compound	system	method	remark	result
amorphous SiO2 with 4.1 OH/nm²	band of the Si-O stretch of OH bonded to Si (mixed with the bend of OH bonded to Si; motion of the slab's own bonds; the higher in wavenumber of 2 such; one mode per cell) at the reacting site before the step O-H* + Hf(NEtMe)4 → O-Hf(NEtMe)3* + HNEtMe, cell area 1.5 nm²	r2SCAN+rVV10	one small patch, and a learned potential made the glass	mean length of the stretching bonds 1.596 Å; Cartesian force constant between the bond's two atoms (along the bond) 32.1 eV/Å²; share of the named motion in the band 46 %
otherwise H-covered Si(110)	band of the antisymmetric Sn-Cl stretch of Cl bonded to Sn (2 modes per cell) at the reacting site after the step SnCl4(g) → SnCl3* + Cl* (at two bonded surface atoms (bare Si and bare Si)), 1.3 nm² cell	r2SCAN+rVV10	the product may have lower forms	mean length of the stretching bonds 2.341 Å; Cartesian force constant between the bond's two atoms (along the bond) 11.7 eV/Å²